DFT results

compound	symmetry	case	functional	remark	result
[Ag(C3H2O4)(H2O)]⁻(aq)	-	T-shaped, singlet, ligand bound by 2 carboxyl O; ligand, in any protonation state: malonate	B3LYP-D4/C-PCM with 12 explicit outer waters	-	mean coordination bond length ⟨Ag–O(carboxyl)⟩ 2.461 Å; d_avg(Ag–OH₂) 2.193 Å; total number of HBs donated to the outer solvating waters 2; number of hydrogen bonds donated to the solute by outer-shell water molecules 8
amorphous Ta2O5 with 4.7 OH per nm²	-	reaction [C4H9S]* + Ru(EtCp)2 → EtCp* + [C4H9S]Ru(EtCp) (Ru(EtCp)2 = bis(ethylcyclopentadienyl)ruthenium) at a full inhibitor layer of butanethiol (bound by BuSH + OH* → C4H9S* + H2O; 3.1 per nm²), less one molecule per cell,, 1.27 nm² cell, gas at 10 Pa	transition-state theory on HSE06-D3(BJ)//r2SCAN+rVV10	not checked against measurements; from a constrained structure, not a true saddle; one patch of a glass that a learned potential made; the products lie above the transition state; the slab has a lower form; with estimated vibrations	log10 of the net turnover frequency in s⁻¹ at 150 °C, neglecting competing reactions -18.1; log10 of the net turnover frequency in s⁻¹ at 250 °C, neglecting competing reactions -12.6; log10 of the net turnover frequency in s⁻¹ at 350 °C, neglecting competing reactions -10.7
GaN	#186	Zr substituting for Ga at a prismatic stacking fault (PSF) on (11-20), R = 1/2[1-101], q = +1	r2SCAN meta-GGA	-	net atomic charge of Zr from Bader analysis, site nearest the fault plane 2.31 e; nearest-neighbour distance of Zr at the site closest to the fault plane 2.045 Å; Q_Bader(Zr), far from the fault 2.32 e; shortest bond length of Zr in the bulk-like region away from the fault 2.052 Å
gas-phase reaction NH3 + cyclo[NHSiH2NHSiH2] → NH2SiH2NHSiH2NH2	-	second reactant: a molecular model of a silazane ring of two Si; surface modeled: silicon nitride	transition-state theory with Eckart tunneling on ωB97M-V//ωB97X-D3(BJ)	not checked against measurements; a structure keeps a stray imaginary mode	log10 k_HPL at 100 °C (k in cm³/molecule/s) -22.6; log10 k_HPL at 200 °C (k in cm³/molecule/s) -20.7; log10 k_HPL at 300 °C (k in cm³/molecule/s) -19.4; log10 k_HPL at 400 °C (k in cm³/molecule/s) -18.4
TaC	#225	Li diffusing by the vacancy mechanism, substitutional on the Ta site, paired with V_Ta	RPBE on r2SCAN geometries	not checked against measurements; the lowest pair isn't fully relaxed; may not be converged with the cell's size	solute–vacancy binding enthalpy at 0 K (positive when the pair is bound) -0.22 eV
gas-phase reaction SiBr(CH3)3 → Si(CH3)3 + Br	-	-	a collision-limit estimate on CCSD(T)//PBE0-D3(BJ) with Lindemann falloff	not checked against measurements	log10 of an upper bound on the rate constant in s⁻¹ at 300 °C, in 100 Pa of N2 -21.3
methylated amorphous SiO2 (a model of SiOCH), with 2.8 Si-CH3 and 1.4 OH per nm²	-	full inhibitor layer of pivalic acid (bound by tBuCOOH + OH* → C5H9O2* + H2O), 1.45 nm² cell, 0.7 molecules per nm²	r2SCAN+rVV10	another form might fill its gaps; one patch of a glass that a learned potential made; the slab may have a lower form; this layer may not form	vacuum-aligned highest occupied level of the slab -6.62 eV; E_LUMO of the slab relative to E_vac -1.03 eV
monoclinic (P21/c) Hf0.5Zr0.5O2 with Ti on 6.25% of the cation sites	-	clamped to the polar phase's (001) plane at 0% biaxial strain, in its own lowest orientation, one quasi-random Hf15Zr15Ti2O64 cell	DFT-LDA	not checked against measurements	min(apc, bpc, cpc) 4.976 Å; intermediate pseudo-cubic cell parameter 5.185 Å; longest pseudocubic lattice constant 5.203 Å